First-principles data

crystal	symmetry	case	functional	remark	result
hexagonal AgCuFe<sub>2</sub>O<sub>4</sub>	P-6m2, no. 187	for T = 300 K	r²SCAN+U	-	cubic forces at classical thermal displacements percent of harmonic 18; four phonon percent of heat carrying phonons scattering 13; tunnelling percent of conductivity 1
rhombohedral Zn<sub>3</sub>In<sub>2</sub>Se<sub>6</sub>	R3, no. 146	for T = 300 K	r²SCAN+rVV10	-	frequency below which heat is carried in 100 nm grains (50%) 40 cm-1; frequency below which heat is carried in 100 nm grains (90%) 73 cm-1
tetragonal La<sub>2</sub>HfN<sub>2</sub>S<sub>2</sub>	I4/mmm, no. 139	negative charge carriers (e⁻)	r²SCAN + spin-orbit coupling	The undoped crystal's own electrons and holes change the coefficient by 10 μV/K or more up to 10¹⁸ per cm³ at 900 K, and the second set's often at heavier doping and lower temperature too. Those values hang on the gap, and on giving electrons and holes the same relaxation time. r2SCAN usually makes a gap too narrow. HSE06 gives these bands a gap of 1.62 eV	highest power factor over relaxation time (with a coefficient of at least 100 microvolt per K, 600 K) 21 ×10¹⁰ W/(m K² s)
monoclinic K<sub>2</sub>SiO<sub>2</sub>(NH<sub>2</sub>)<sub>2</sub>	P2<sub>1</sub>/c, no. 14	-	DFT-r2SCAN	-	rms displacement along one axis at 298 K (K) 0.135 Å; rms displacement along one axis at 298 K (Si) 0.103 Å; rms displacement along one axis at 298 K (O) 0.134 Å; rms displacement along one axis at 298 K (N) 0.131 Å; rms displacement along one axis at 298 K (H) 0.187 Å